First-principles data

gadolinium-doped wurtzite AlN (4.17% of cation sites) (zero external stress, single Al$_{46}$Gd$_2$N$_{48}$ SQS cell, concerted ferroelectric switching via layered hexagonal geometry) was studied in DFT-LDA (remark: the same calculation in r2SCAN+rVV10 missed its lab check; real films switch at far lower fields), where its intrinsic coercive field for forward switching, from the steepest slope of the energy path equals 27.4 MV/cm and its theoretical intrinsic coercivity from the steepest slope of the polarization-reversal path, backward equals 27.4 MV/cm.
Within transition-state theory on HSE06-D3(BJ)//r2SCAN+rVV10, the reaction Si3H8(g) → SiH(SiH3)2* + H* (dissociative adsorption) at the two atoms of one dimer (bare Si and bare Si) on clean silicon (001) surface with a 2×1 reconstruction (2.36 nm² surface cell) (remark: r2SCAN+rVV10 missed its lab check on barriers) is found to have a log10 of the rate in s⁻¹ per unoccupied site for gas-phase reactant at 1 Torr crossing the barrier at 600 °C of 4.3, a log10 of the rate in s⁻¹ per unoccupied site for gas-phase reactant at 1 Torr crossing the barrier at 800 °C of 3.7, a log10 of the rate in s⁻¹ per unoccupied site for gas-phase reactant at 1 Torr crossing the barrier at 1000 °C of 3.3, a lg(k/s⁻¹), adsorbed state → TS, at 400 °C of 9.9, a lg(k/s⁻¹), adsorbed state → TS, at 600 °C of 10.5 and a lg(k/s⁻¹), adsorbed state → TS, at 800 °C of 10.9.
Interstitial O in cubic InP in F$\bar{4}$3m (charge-state-specific ground-state geometry) was studied in HSE, where its lowest principal elastic dipole moment at charge 0 (positive sign: defect expands the lattice) equals 3.0 eV, its intermediate eigenvalue of the elastic dipole tensor in charge state 0 (positive for lattice expansion) equals 3.2 eV and its largest eigenvalue of the defect force-dipole tensor at charge 0 (positive when the defect expands the lattice) equals 12.2 eV.
the dissociation of Al(N(CH$_3$)$_2$)F$_2$* into Al(N(CH$_3$)$_2$)F* and F* on Al-terminated γ-TiAl(110) was studied in r2SCAN+rVV10//rev-vdW-DF2 (remark: this method puts whole depositions too far uphill; the slab's lower magnetic state isn't used), where its ΔE of reaction with adsorbates at infinite separation equals 0.60 eV.